Computed values

Calculations on a free-standing (112) nanofilm (thickness 1.09 nm) of NbP in I41md, #109 (10-atomic-layer slab, asymmetric termination, ordered F adsorption on the Nb-terminated top side at a coverage of 3.4 × 10¹⁴ atoms/cm²) with PBEsol on rescaled r2SCAN geometries (remark: functionals differ widely on its moments) yield a maximum atomic magnetic moment of 0.00 μB.

Calculations on a free-standing 0.58 nm diameter [2-1-10] nanowire of Pt2Al3 in P-3m1 (7 atoms per repeat, as Al4Pt3) with r2SCAN (remark: magnetic here, unlike the bulk, perhaps spuriously; functionals differ widely on its moments; another spin state competes) yield a maximum atomic magnetic moment of 0.20 μB, a lowest signed atom-resolved magnetic moment (positive along the largest moment) of 0.00 μB and a net total of the atom-resolved magnetic moments (7-atom cell) of 0.40 μB.